crystal & space group & case & functional & remark & surface formation energy [J/m²] \\
\hline
(001) AlAu2Pd2 surface & I4/mmm & 9.0 Å slab & mBEEF & doubtful: it includes the strain energy of another functional's geometry & 0.86 \\
(11-20) InVTiC surface & P63mc & 7.6 Å slab & N12 & doubtful: it includes the strain energy of another functional's geometry & 2.36 \\
BaSrSi & Pnma & (100) surface, 12.6 Å film & SG4 & doubtful: it includes the strain energy of another functional's geometry & 0.58 \\
(10-10) CuSc3Mg3Ge2 surface & P-62m & 18.1 Å slab & DFT (PBEsol) & - & 1.36 \\
Pd2CuAl & I4/mmm & (100) surface, 10.0 Å film & hybrid DFT (HSE06) & doubtful: it includes the strain energy of another functional's geometry & 1.57 \\
(110) ScMg4Ca3 surface & P4/mmm & 13.4 Å slab & DFT (r2SCAN) & - & 0.72 \\
(001) scheelite-type lutetium phosphate surface & - & 13.7 Å slab & hybrid DFT (HSE06) & - & 0.73 \\
PdBiTe & P213 & (001) surface, 6.6 Å film & DFT (r2SCAN) & - & 0.42 \\
(110) GaCa5 surface & P4/mmm & 10.6 Å slab & r2SCAN+D4 & doubtful: it includes the strain energy of another functional's geometry & 0.56 \\
TaMo10 & C2/m & (110) surface, 4.1 Å film & r2SCAN+SOC & doubtful: it includes the strain energy of another functional's geometry & 3.18 \\
(001) AgNa2Cl3 surface & Immm & 11.7 Å slab & mBEEF & doubtful: it includes the strain energy of another functional's geometry & 0.38 \\
WIr2In & P4/mmm & (110) surface, 16.1 Å film & SevenNet-0 (machine-learned potential) & - & 1.37 \\
(110) InZnBa2 surface & Fm-3m & 5.8 Å slab & AM05 & doubtful: it includes the strain energy of another functional's geometry & 0.62 \\
ScRu2Bi & Fm-3m & (110) surface, 9.1 Å film & PET-MAD-S 1.6 (machine-learned potential) & - & 1.59 \\
(11-20) Pd3Co3Fe2 surface & P3m1 & 5.3 Å slab & DFT (r2SCAN) & - & 2.00 \\
(010) In4PAs3 surface & Cm & 8.5 Å slab & DFT (r2SCAN) & - & 0.59 \\
(101) PdMg2 surface & I4/mcm & 10.5 Å slab & DFT (PBEsol) & - & 1.14 \\
(11-20) Co3RhIr2 surface & P3m1 & 5.3 Å slab & hybrid DFT (HSE06) & doubtful: it includes the strain energy of another functional's geometry & 2.54 \\
Au2SnBi & P-6m2 & (11-20) surface, 8.9 Å film & BLYP & doubtful: it includes the strain energy of another functional's geometry & 0.24 \\
(010) GdO2 surface & C2/m & 7.8 Å slab & SevenNet-l3i5 (machine-learned potential) & - & 1.06 \\
IrSbAs & P21/c & (001) surface, 11.7 Å film & PET-MAD-S 1.6+D3(BJ) (machine-learned potential) & - & 1.52 \\
(0001) α-gallium oxide surface & - & 4.5 Å slab & DFT (PBEsol) & - & 1.19 \\
(101) palladium sulfide surface & P42/mmc & 12.1 Å slab & r2SCAN+rVV10 & - & 0.91 \\
(110) RuMnNbTi surface & P4mm & 10.7 Å slab & r2SCAN+rVV10 & - & 3.16 \\
(001) W8Ta2Ti surface & C2/m & 13.7 Å slab & EAM (force field) & - & 2.90 \\
(110) AuRu2Y3 surface & P4/mmm & 9.6 Å slab & DFT (LDA) & doubtful: it includes the strain energy of another functional's geometry & 1.74 \\
CoPSe & P21/c & (100) surface, 11.1 Å film & hybrid DFT (HSE06) & doubtful: it includes the strain energy of another functional's geometry & 0.63 \\
(101) Sr5O4 surface & I4/m & 8.8 Å slab & WC & doubtful: it includes the strain energy of another functional's geometry & 0.57 \\
(001) NiTa surface & P4/nmm & 17.3 Å slab & WC & doubtful: it includes the strain energy of another functional's geometry & 3.79 \\
(110) InAgLaMg surface & F-43m & 12.9 Å slab & r2SCAN+SOC & - & 0.85 \\
AlNbCN & P3m1 & (11-20) surface, 9.7 Å film & hybrid DFT (HSE06) & doubtful: it includes the strain energy of another functional's geometry & 1.46 \\
(001) Sn4Rh surface & I41/acd & 17.4 Å slab & WC & doubtful: it includes the strain energy of another functional's geometry & 0.66 \\